Calculated properties

[r2SCAN] monoclinic HfO2 (P21/c), S on O's site next to W on Hf's site, charge +2, on the O site with 3 Hf at 2.04 to 2.14 Å: q_Bader(O) averaged over 2 atoms 2.1 Å from the defect center = -1.26 e, q_Bader(O) for one atom 2.2 Å from the defect center (lower of 2 distinct values at this distance) = -1.27 e, Bader charge of one O atom 2.2 Å from the defect center (higher value of the 2 types at that distance) = -1.15 e, Bader charge of one O atom 2.8 Å from the defect center = -1.24 e, q_Bader(Hf) averaged over 2 atoms 3.0 Å from the defect center = 2.62 e, Bader charge of one O atom 3.0 Å from the defect center = -1.25 e